DFT results

* free-standing (100) slab of polar orthorhombic (Pca21) HfO<sub>2</sub> with 6 cation layers, polar axis c, with 2 NH3 taken up on each face per 25 Å² cell: r2SCAN+rVV10 (remark: not checked against measurements; it may have no barrier to the lower form; sensitive to the arrangement of H; only metastable; the k-mesh can miss a band edge) electron affinity (from the bulk band edge, mean of both faces) -0.72 eV
* hexagonal TaSi<sub>2</sub> (space group P6<sub>2</sub>22), Fe-on-Ta substitution: PBEsol on r2SCAN geometries (remark: not checked against measurements) solution energy (against bulk Fe and bulk Ta) 1.60 eV